bixbyite In2O3 (space group Ia-3), Ga on In's site next to Ti on In's site, charge +1, on the In site with 6 O at 2.13 to 2.23 Å, atom: Ti with 6 O at 1.86 to 2.17 Å, part of the defect; r2SCAN ΔSCF (remark: such values missed their lab check, which had only other elements); Ti 2p XPS chemical shift vs. Ti on the In site (q = +1) -0.15 eV; initial-state Ti 2p binding-energy shift with respect to the Ti_In defect with charge +1 -0.21 eV; final-state component of the Ti 2p CLS (vs. Ti_In with q = +1) 0.06 eV
monoclinic ZrO2(010) between TiN(001) electrodes with 5.5 more O per nm², Ti atom (bonded to 4 O at 1.75 to 2.09 Å and 2 N at 2.13 to 2.27 Å; bonded to the added O; 1.2 Å outside the electrode's outer plane) at interstitial O (2.5 Å into the monoclinic ZrO2(010) from the electrode's outer plane) in a stack; r2SCAN ΔSCF (remark: atoms' shifts narrowly missed their lab check; one small model of the interface; includes a wider rearrangement of the stack; atoms move off their sites); ΔE_B(Ti 2p) relative to the same atom in the defect-free system 0.40 eV